gas-phase dissociative electron attachment e⁻ + AlH3(SMe2) → AlH3⁻ + Me2S by B2GP-PLYP-D3(BJ)//ωB97X-D3(BJ) (remark: not checked against measurements) → thermochemical threshold energy at 0 K 0.62 eV
heavily doped InGaZnO$_{4}$ (R3m) in which 3.1×10²¹ titanium atoms per cm³ replace 25% of the zinc atoms, Ga and Zn on separate crystal planes, periodically arranged neutral dopants, cell fixed to the undoped r2SCAN one, spin-orbit interaction omitted by HSE06 on r²SCAN geometries (remark: not checked against measurements; dopant states pin the Fermi level, so the carrier count is an estimate) → magnetic moment per dopant 1 μB, magnetic moment on Ti 0.89 μB, magnetic moment on Ti's neighbors -0.04 μB
excess nitrogen atom in a-WN, most stable position in a single cell, tungsten neighbors at 2.00, 2.05, 2.06 and 2.15 Å by r²SCAN (remark: a learned potential made the glass) → vibrational frequency of N in the fixed host (lowest of three modes) 457 cm⁻¹, vibrational frequency of N in the fixed host (middle of three modes) 539 cm⁻¹, vibrational frequency of N in the fixed host (highest of three modes) 750 cm⁻¹
monoclinic Hg$_{2}$AsF$_{6}$ (space group C2/m), r²SCAN meta-GGA geometry, axes labelled b, c, a from longest to shortest by PBEsol (remark: without dispersion, so weakly bound layers or chains may lie too far apart) → mean Fermi velocity 12.1 ×10⁵ m/s
β-Ga$_{2}$O$_{3}$, Cr$_\text{Ga}$ center, charge +1, spin 1, on the Ga site with 6 O at a mean 2.00 Å, about Cs symmetry, nucleus: Ga with 4 O at 1.82 to 1.89 Å, 3.32 Å from the atom with the most spin, mean of 2 alike by DD-PBE0 on HSE06 geometries (remark: the isotropic part lacks core polarization) → isotropic ⁶⁹Ga hyperfine coupling a 15.6 MHz, axial ⁶⁹Ga hyperfine coupling b (A∥ = a + 2b) 1.24 MHz
substrate-free ZrO$_{2}$ film 4 cation layers thick, cut parallel to the (001) plane of the tetragonal P42/nmc crystal, indices w.r.t. 3.6×3.6×5.2 Å cell, O swapped for 2 F on both sides, 2× per side per 26 Å² by r²SCAN+rVV10 (remark: not checked against measurements; the film left that phase as it relaxed, and what it became depends on the search) → spacing between cation layers 1 and 2 (counted from the surface, mean of both faces) 2.720 Å, spacing between cation layers 2 and 3 (counted from the surface, mean of both faces) 2.438 Å
tetragonal SrTiO$_{3}$ (space group I4/mcm), Cu$_\text{Ti}$ center, charge -1, spin 1, about C1 symmetry, nucleus: Cu with 6 O at 1.97 to 2.00 Å, part of the defect and with the most spin by HSE06 (remark: transition-metal guests' couplings missed their lab check; some of the distortion may be the host's own; the orbital term is left out, and may be large) → axial ⁶³Cu hyperfine coupling b (A∥ = a + 2b) -1.01 MHz
cubic Rh (space group Fm$\bar{3}$m), solute Ni on the (111) surface, (332) vicinal, no reconstruction, step B (close-packed, triangular microfacet), 12.3 Å terraces, 1 Ni/8.0 Å of step, vs. first-layer Ni_Rh at mid-terrace by RPBE on rescaled PBEsol geometries (remark: not checked against measurements) → site energy (in place of a step-edge Rh atom) -0.11 eV, site energy (in place of a top-layer Rh atom at the step's foot) 0.12 eV, site energy (attached to the step as an adatom, with the extra Rh atom at the bulk's energy) 0.22 eV, site energy (as an adatom on the terrace, with the extra Rh atom at the bulk's energy) 0.86 eV
amorphous Al$_{2}$O$_{3}$ with 7.2×10¹⁴ OH/cm², butylphosphonic acid adsorbed, 1.11 nm² supercell, gas pressure 10 Pa by transition-state theory on r²SCAN+rVV10 (remark: not checked against measurements; one patch of a glass that a learned potential made; the slab has a lower form) → log10 of the equilibrium fractional coverage by the intact molecule, ignoring reactions (250 °C) 0.0
cubic Dy$_{2}$O$_{3}$ (space group Ia$\bar{3}$), Al$_\text{i}$ center by DD-RSH-CAM (remark: a lower state may be missing; this method missed its lab check) → highest stable charge 3 e, lowest stable charge -1 e
reaction CH3C(CH3)CHC(CH3)CH3* → Hdmpd* + H* on Ru(10-15), Hdmpd: 2,4-dimethyl-1,3-pentadiene by harmonic transition-state theory on rev-vdW-DF2 (remark: this method missed its lab check on barriers) → log10 of the forward rate constant in s⁻¹ (200 °C) 12.3, log10 of the forward rate constant in s⁻¹ (300 °C) 12.4, log10 of the forward rate constant in s⁻¹ (400 °C) 12.4, log10 of the backward rate constant in s⁻¹ (300 °C, per site at unit coverages) 5.8
amorphous indium zinc oxide with an atomic In:Zn ratio of 1:3, Zn atom (bonded to 4 O at 1.93 to 2.06 Å), non-defective cell, melt-quench realization 3 by LAK on r²SCAN geometries (remark: such values missed their lab check; a learned potential made the glass) → quadrupole coupling C_Q of ⁶⁷Zn -13.9 MHz
a-InGaZnO$_{4}$ at a low density of 5.24 g/cm³, O vacancy holding two H (charge +1; as one H on metal and a hydroxyl; the missing O was bonded to 1 In, 1 Ga and 1 Zn; nearest metals Ga at 1.7 Å, Zn at 2.0 Å, Zn at 2.9 Å, In at 3.0 Å and In at 3.6 Å) by HSE06 (remark: not checked against measurements; a learned potential made the glass) → energy relative to the mean of the two neighbouring charge states (positive if this form is never stable) -0.45 eV
a single S adatom on bare TiN(100) by RPBE (remark: the same calculation in r2SCAN+rVV10 missed its lab check on barriers; the program warned about an electronic state) → hopping diffusion barrier in the easiest direction 0.386 eV
(Al, Nb) co-doped monoclinic ZrO$_{2}$ (P21/c) with 12.5% Al and 12.5% Nb on the cation sites, unstressed, disorder represented by a single Zr$_{24}$Al$_{4}$Nb$_{4}$O$_{64}$ quasirandom cell by PBEsol (remark: not checked against measurements) → shortest edge of the pseudocubic cell 5.059 Å, middle edge of the pseudocubic cell 5.098 Å, longest edge of the pseudocubic cell 5.290 Å
AbA-BcB-CaC-AbA stacked 4-layer WSe$_{2}$, stacking order: bottom → top, anions: uppercase, doping: symmetric dual gate, carrier temperature: 300 K, geometry: fixed, step: top vacuum − bottom vacuum, each extrapolated to midway between the outermost atoms by rev-vdW-DF2 with spin-orbit coupling (remark: the same calculation in r2SCAN+rVV10 missed its lab check) → electrostatic potential step with 3×10¹³ electrons per cm² -27.7 mV
entrance-channel complex of the gas-phase RhCl(PF₃)₂ + H₂O → RhH(OH)Cl(PF₃)₂ oxidative addition, singlet state by ωB97X-D3(BJ) → entropy at 298 K and 1 bar relative to the separated reactants -140.7 J/(mol K), total Hirshfeld charge on the first reactant's atoms -0.16 e
N_O defect near the interface between amorphous Al$_{2}$O$_{3}$ and the amorphous InGaZn$_{4}$O$_{7}$ beneath it, d$_{int}$ = 6.4 Å (in a-InGaZn$_{4}$O$_{7}$, from interface #1) by TASK (remark: one site in one model; a metastable level in HSE06; the glass itself may hold the carrier; includes a wider rearrangement of the stack; the same calculation in HSE06 missed its lab check) → transition level above valence band of amorphous InGaZn4O7 (+1/0) 0.71 eV
interstitial H in amorphous In-Ga-Zn oxide (In:Ga:Zn = 10:1:1), mean over O sites bonded to 2 In + 2 Zn by r²SCAN (remark: a learned potential made the glass; not checked against measurements) → energy relative to the average O site (charge +1) -0.25 eV
Pca2_1 ZrO$_{2}$:Ge with 3.12% Ge on the cation sublattice and 1.56% uncompensated O vacancies on the O sublattice, stress-free, one SQS (Zr$_{31}$GeO$_{63}$), homogeneous switching, polar layers become spacers and spacers become polar by r²SCAN (remark: not checked against measurements) → energy of the reversed state relative to the start, with the dopants left in place 17.1 meV per formula unit, spontaneous polarization (half the charge switched along c) 46.3 μC/cm²
fully H-covered Si(111) (one terminal H per top Si), Cl atom (in ClF, which has no bond to the surface; bonded to F) of reacted ClF3 (split into ClF (with no bond to the surface) and 2 × F (on Si)), surface coverage 0.87 nm⁻² by PBEsol ΔSCF on r²SCAN+rVV10 geometries (remark: other products may be lower; less sure, as electrons probably drifted into a level that the hole pulls down; a charge-transfer final state, so the main line may lie higher) → core-level Cl 2p3/2 binding energy (from the vacuum level of the adsorbate-free surface, calibrated to one measured line) 204.23 eV
the gas-phase dissociative electron attachment e⁻ + MgEt(NH2) → MgEt⁻ + NH2 by PBE0-D3(BJ)//ωB97X-D3(BJ) (remark: not checked against measurements) → thermochemical threshold energy at 0 K 2.55 eV
HfO2 on Si(001), Si atom (bonded to 2 O at 1.65 to 1.66 Å and 2 Si at 2.34 to 2.38 Å; 0.5 Å into the Si from the interface) in a stack by r²SCAN ΔSCF on HSE06 geometries (remark: atoms' shifts narrowly missed their lab check; one small model of the interface; the frozen core made Si's shifts 12% too large in test molecules) → core-level Si 2p binding-energy shift (relative to the mean line inside the Si) 1.70 eV
tetragonal (P42/nmc) HfO2 with Cr on 6.25% of the cation sites and compensating vacancies on 1.56% of the O sites, stress-free, one quasi-random Hf30Cr2O63 cell by LDA (remark: the same calculation in r2SCAN+rVV10 missed its lab check; the tetragonal cell is distorted, and is tetragonal only on average; functionals disagree widely) → mean static permittivity (at fixed strain) 38.1, lowest principal static permittivity (at fixed strain) 18.4, middle principal static permittivity (at fixed strain) 40.4, highest principal static permittivity (at fixed strain) 55.6
Ba/F co-substituted rutile TiO$_{2}$ (1 Ti-site Ba and 2 O-site F per 16 f.u.), most stable configuration found, cell and ions fully relaxed, P1 symmetry, ideal rutile axes (a ≤ b) by r²SCAN+rVV10 (remark: this method missed its lab check; the rutile cell is partly reconstructed; the rutile cell can't hold a distortion that may lower it; undoped rutile TiO2 comes out much too soft) → soft-mode frequency along a 155 cm-1, soft-mode frequency along b 212 cm-1, soft-mode frequency along c 69 cm-1, soft-mode share of the ionic permittivity along a 0.24, soft-mode share of the ionic permittivity along b 0.14, soft-mode share of the ionic permittivity along c 0.10
formation of [Sb(C$_{5}$H$_{7}$O$_{2}$)(OH)$_{2}$] and H$_{2}$O from [Sb(OH)$_{3}$] and C$_{5}$H$_{8}$O$_{2}$ in aqueous solution, ligand, in any protonation state: acetylacetonate by PBE0-D3(BJ)/SMD//B3LYP-D4 with 12 explicit outer waters (remark: not checked against measurements, and ωB97M-V/SMD's mean absolute error on binding constants is 1.8 log units) → log10 of the equilibrium constant at 25 °C -1.1
native copper oxide modeled as Cu$_{2}$O(100) with 5.6 bridging OH nm⁻², reaction O-[C3H9Si]* + MoCl5 → O-MoCl4* + [C3H9Si]Cl at a full inhibitor layer of (dimethylamino)trimethylsilane (bound by SiMe3(NMe2) + H* → SiC3H9* + C2H7N; 2.8 per nm²), 1.43 nm² supercell, gas pressure 10 Pa by transition-state theory on rev-vdW-DF2//r²SCAN+rVV10 (remark: not checked against measurements; an unconfirmed saddle; its electronic state is in doubt; the adsorbed precursor is ionized, so this holds only at about one per cell; with estimated vibrations) → log10 of the rate constant of the reaction from the adsorbed state in s⁻¹ (400 °C) -9.2
amorphous mixed oxide of indium, gallium and zinc in the atomic proportions 1:2:1, In atom (neighbours O at 2.07, 2.08, 2.36, 2.39 and 2.39 Å; nearest metal Ga at 3.05 Å; 2.01 Å from the defect) at an O vacancy (charge +1; the missing O was bonded to 1 In and 2 Ga; nearest metals Ga at 1.7 Å, In at 2.0 Å, Ga at 2.4 Å, Zn at 2.7 Å and Ga at 3.6 Å) by r²SCAN (remark: a learned potential made the glass; this form is never the stable one in HSE06) → net s spin on the atom (in its PAW sphere) 0.041 electrons, net p spin on the atom (in its PAW sphere) 0.040 electrons, net d spin on the atom (in its PAW sphere) 0.011 electrons
Mg-doped rocksalt ZnO with 50% of the cation sites substituted, unstressed, disorder represented by a single Zn$_{24}$Mg$_{24}$O$_{48}$ quasirandom cell by r²SCAN+rVV10 (remark: not checked against measurements) → lattice constant a 4.226 Å
layered hexagonal phase of GaN with an erbium cation fraction of 41.7%, constrained to stay flat, unstressed, disorder represented by a single Ga$_{28}$Er$_{20}$N$_{48}$ quasirandom cell by PBEsol (remark: not checked against measurements) → energy relative to the wurtzite phase 165.7 meV per formula unit
beta-Si$_{3}$N$_{4}$, (P$_\text{Si}$–O$_\text{N}$) defect complex, +1 charge state, spin-1/2, at the N site with 3 Si neighbors at an average distance of 1.73 Å, near-Cs symmetry by DD-PBE0 on HSE06 geometries (remark: this charge is never the stable one) → net spin on all the N atoms 0.44 electrons, net spin on all the O atoms 0.00 electrons, net spin on all the P atoms 0.53 electrons, net spin on all the Si atoms 0.03 electrons
Lu-rich antiphase boundary on (1 0 1) with displacement vector 1/2[1 -1 0] in L12 Al3Lu by RPBE (remark: not checked against measurements) → antiphase boundary energy (at the chemical potential of elemental Al) 0.770 J/m²